- Ca2Mg4N4O5Sr5 (R3m, rhombohedral): r²SCAN D_calc 4.14 g/cm^3, ΔE vs. competing phases 13 meV per atom, cohesive energy of the solid 4.63 eV per atom